Calculated properties

crystal, system, functional, remark, "adsorption energy for molecular (undissociated) adsorption, negative if favorable [eV]"
W(110) (clean surface), "bis(tert-butylimido)bis(dimethylamido)molybdenum adsorbed on a full inhibitor layer of (dimethylamino)trimethylsilane (bound by SiMe3(NMe2) → SiC5H14N* + ½ H2; 2.0 per nm²), less one molecule per cell,, 1.48 nm² cell", optB88-vdW//r2SCAN+rVV10, "not checked against measurements; the inhibitors move aside, over an unknown barrier", -3.05
non-crystalline Si3N4 with 4.3 surface NH2 and 4.3 surface NH per square nanometer, "tetrakis(dimethylamido)titanium adsorbed on a full inhibitor layer of acetic acid (bound by AcOH + NH2* → C2H3O2* + NH3; 4.3 per nm²), 1.16 nm² cell", r2SCAN+rVV10, not checked against measurements; one patch of a glass that a learned potential made; the slab has a lower form, -0.87
amorphous Al2O3 with 7.2 OH/nm², "H2 adsorbed on a full inhibitor layer of (dimethylamino)trimethylsilane (bound by SiMe3(NMe2) + H* → SiC3H9* + C2H7N; 2.7 per nm²), 1.11 nm² cell", rev-vdW-DF2//r2SCAN+rVV10, r2SCAN+rVV10 missed its lab check on layers' densities and losses; one patch of a glass that a learned potential made; the slab has a lower form, -0.13
pristine TiN(100), "(1-ethyl-1,4-cyclohexadiene)(ethylbenzene)ruthenium adsorbed on a full inhibitor layer of bis(dimethylamino)dimethylsilane (bound by SiMe2(NMe2)2 → SiC4H12N* + C2H6N*; 1.1 per nm²), 1.78 nm² cell", rev-vdW-DF2//r2SCAN+rVV10, not checked against measurements; its electronic state is in doubt, -0.68
bare Cu(111), "bis(ethylcyclopentadienyl)ruthenium adsorbed on a full inhibitor layer of butylamine (bound by BuNH2 → C4H10N* + ½ H2; 6.1 per nm²), less one molecule per cell,, 1.48 nm² cell", optB88-vdW//r2SCAN+rVV10, not checked against measurements, -1.02
"methyl-terminated amorphous SiO2 with residual OH (2.8 Si-CH3 and 1.4 OH per nm²), a model of SiOCH", "bis(cyclopentadienyl)cobalt adsorbed on a full inhibitor layer of (dimethylamino)trimethylsilane (bound by SiMe3(NMe2) + H* → SiC3H9* + C2H7N; 0.7 per nm²), 1.45 nm² cell", rev-vdW-DF2//r2SCAN+rVV10, not checked against measurements; one patch of a glass that a learned potential made; the slab may have a lower form, -0.55
bare Ru(0001), "RuO4 adsorbed on a full inhibitor layer of butylamine (bound by BuNH2 → C4H10N* + ½ H2; 2.5 per nm²), less one molecule per cell,, 1.57 nm² cell", optB88-vdW//r2SCAN+rVV10, "not checked against measurements; a better pose may have been missed; the adsorbed precursor has a lower state, perhaps behind a barrier", -4.36
bare Mo(110), "bis(2,4-dimethylpentadienyl)ruthenium adsorbed, 1.12 nm² cell", RPBE//r2SCAN+rVV10, not checked against measurements; the adsorbed molecule has a nearly broken bond, -0.90
amorphous HfO2 with 6.7 OH/nm², "tetrakis(ethylmethylamido)hafnium adsorbed on a full inhibitor layer of butanethiol (bound by BuSH + OH* → C4H9S* + H2O; 3.3 per nm²), 1.19 nm² cell", r2SCAN+rVV10, not checked against measurements; one patch of a glass that a learned potential made, -0.85